Computed values

AcAt3 (space group P63/m), (0001) surface, 4.9 Å film / PBEsol / conduction band minimum below the vacuum level: 3.23 eV
monoclinic Cu5Pt7 (space group C2), Ga_Pt (site 3 of 5), sublattice concentration 1/21 / r2SCAN / density of states within about 0.4 eV of the Fermi energy: 0.779 states/eV per atom
orthorhombic FeMn3P2 (space group Pmc2_1), Fe_P[0] (site 2 of 2), supercell of 24 atoms / PBEsol / density of states within about 0.4 eV of the Fermi energy: 0.897 states/eV per atom / spin polarisation in the vicinity of the Fermi level: -1.58 % / total spin magnetic moment of the cell: 1.297 μ_B / maximum spin magnetic moment on a single atom: 2.343 μ_B
orthorhombic LiNa3I4 (space group Cmmm), V_Li[0], relative to the pure elements, supercell of 32 atoms / TPSS (remark: doubtful: it includes the strain energy of another functional's geometry) / ΔEf: 3.48 eV
Ta3Au2 (space group I4/mmm) / OFR2 / density of states within about 0.2 eV of the Fermi energy: 0.606 states/eV per atom
InYI6, V_Y[0] in a sheet, supercell of 32 atoms / WC / conduction band minimum below the vacuum level: 5.47 eV
trigonal GaSiO3 (10-11) (space group P-31m), t_film = 10.1 Å / LDA / conduction band minimum below the vacuum level: 4.07 eV
rhombohedral Cu3AgCo3 (11-20) (space group R3m), t_film = 3.8 Å / r2SCAN / average nearest-neighbor distance: 2.392 Å / separation of the film's two opposite outermost atomic planes: 3.096 Å / minimum interatomic distance: 2.184 Å
rhombohedral Al2In4P3As3 (space group R3) / r2SCAN / enthalpy of formation: -0.45 eV atom⁻¹
orthorhombic MgSrGe3 (space group Cmcm) / TASK / density of states within about 0.2 eV of the Fermi energy: 0.255 states/eV per atom
rhombohedral Mo2Ti5C7 (space group R-3m), vanadium incorporated on the Ti sublattice (site 1 of 3), 6.67% V substitution / HSE06 (remark: doubtful: the cell isn't fully relaxed) / density of states within about 0.4 eV of the Fermi energy: 0.191 states/eV per atom
tetragonal MoZrN (100) (space group P4/nmm), t_film = 6.4 Å / PBEsol / density of states within about 0.2 eV of the Fermi energy: 0.890 states/eV per atom
La2Ir4GaAs3 (space group P-4m2), neutral Ir vacancy (site 3 of 3), 30-atom cell, from the pure elements / HSE06 (remark: doubtful: it includes the strain energy of another functional's geometry) / ΔEf: 1.10 eV
tetragonal Mo5W4Zr (101) (space group P4/mmm), t_film = 12.4 Å / rev-vdW-DF2 / density of states within about 0.2 eV of the Fermi energy: 0.770 states/eV per atom
tetragonal Sn2ZnBeAs4 (100) (space group I-4), t_film = 5.7 Å / LDA / conduction band minimum below the vacuum level: 4.27 eV
orthorhombic MnCs2Se2 (space group Ibam), Sb_Se, sublattice concentration 1/12 / r2SCAN+rVV10 (remark: not the ground state) / total spin magnetic moment of the cell: 29 μ_B / maximum spin magnetic moment on a single atom: 4.448 μ_B
monoclinic AlIn5NP5 (space group Cm), V_P[0] (site 3 of 5), relative to the pure elements, supercell of 24 atoms / r2SCAN / ΔEf: 2.71 eV
Al6AsSb5 (space group C2) / LDA / calculated Eg (direct): 1.020 eV
tetragonal HgPt (110) (space group P4/mmm), t_film = 4.2 Å / PBEsol / specific surface energy: 1.10 J/m^2
tetragonal PtRh8 (110) (space group I4/mmm), t_film = 11.4 Å / TM / work function: 5.20 eV
LiMgPdSn (space group F-43m), (110) surface, 4.5 Å film / r2SCAN / work function: 3.81 eV
monoclinic Pt2VMoSe8 (space group P2), 2D slab, thickness of 2 layers / HSE06 / IP: 5.44 eV
tetragonal Pt7Ti (100) (space group I4/mmm), t_film = 3.9 Å / r2SCAN / average nearest-neighbor distance: 2.628 Å / separation of the film's two opposite outermost atomic planes: 2.014 Å / minimum interatomic distance: 2.553 Å
Cd6S5Se (space group C222) / HSE06 / calculated density: 4.855 g/cm^3 / average nearest-neighbor distance: 2.558 Å / lattice constant a: 5.929 Å / b lattice parameter: 17.78 Å / c: 5.929 Å / mean Cd–neighbor distance (4 nearest neighbors): 2.567 Å
KRhSe2 (space group P-3m1), (10-10) surface, 9.9 Å film / HSE06 / conduction band minimum below the vacuum level: 3.41 eV
tetragonal AlGaAu2Ba (100) (space group I-4m2), t_film = 4.5 Å / SG4 (remark: doubtful: it includes the strain energy of another functional's geometry) / specific surface energy: 0.95 J/m^2
Ca3MgO4 (space group Cmmm) / r2SCAN / compression modulus: 125 GPa
trigonal SrGeV2O8 (space group P-3), Va_O[0] (1-fold site), relative to the pure elements, supercell of 36 atoms / vdW-DF-cx (remark: doubtful: it includes the strain energy of another functional's geometry) / ΔEf: 4.19 eV
tetragonal In4ZrSc5 (space group P4/mmm), V_Sc[0] (site 2 of 3), supercell of 40 atoms / r2SCAN / average nearest-neighbor outward relaxation at the defect site: -0.078 Å / maximum change in position of a host atom: 0.122 Å
orthorhombic ZnRh2B (110) (space group Cmcm), t_film = 11.2 Å / HISS / calculated band gap: 0.00 eV
monoclinic GeSiC (space group Cm), V_Si[0] (next to 2 C), relative to the pure elements, supercell of 36 atoms / r2SCAN / ΔEf: 2.52 eV
tetragonal Ni2CoMgN (space group P4/mmm) / PBEsol+SOC / density of states within about 0.4 eV of the Fermi energy: 0.693 states/eV per atom / maximum spin magnetic moment on a single atom: 1.078 μ_B / largest magnitude of the atomic orbital moment μL: 0.062 μ_B